Computed values

* Sc4CdCu2Zn (R-3m): LDA volume 17.2 Å³/atom
* FeIr2Co (Pmmn), (001) biaxial strain, ε = -1%: r²SCAN DOS near EF (about ±0.2 eV) 0.951 states/eV per atom, spin polarization around the Fermi energy 22.77 %, largest on-site spin moment 2.865 μ_B
* Cs3MnO4 (I-42m): r2SCAN0 calculated bandgap energy 4.74 eV
* Sc2InAlN4 (P4mm): HSE E_f -1.22 eV atom⁻¹
* MgY2Ni4Ge3 (P-4m2): PET-OMat-S (machine-learned potential) wavenumber of the lowest-lying optical phonon at the Brillouin zone centre (negative if imaginary) 68.04 1/cm
* CdZn2HgSe3Te (Cm), Cm site ordering, fraction of unlike pairs = 67%: Stillinger-Weber (force field) volume 26.7 Å³/atom
* RhSeBr (P3m1): BEEF-vdW hole effective mass (harmonic mean over directions) 1.630 m_0, polycrystalline shear modulus in the Voigt-Reuss-Hill approximation 11.49 GPa, isotropic Young's modulus in the Voigt–Reuss–Hill (VRH) scheme 29.58 GPa, elastic constant C11 88.11 GPa, elastic constant C12 24.65 GPa
* RhCo5Ir3 (Imm2): GGA-PBEsol (remark: doubtful) net magnetization 0.15 Bohr magnetons per atom